crystal & symmetry & method & density [g/cm³] & energy relative to competing phases [meV atom⁻¹] & E_coh per atom [eV/atom] \\
\hline
HgS₈ & No. 5 & r2SCAN+rVV10 & 3.59 & 180 & 2.69 \\